Calculated properties

Sr2SeTe in R-3m by RPA@r2SCAN => formation energy from the elements -2.17 eV/atom